With HSE06+D3(BJ), we obtain for C₆H₄ClNO (No. 4) ((100) biaxial strain, ε_∥ = +2%, ε_⊥ = 0) a calculated E_g of 2.19 eV.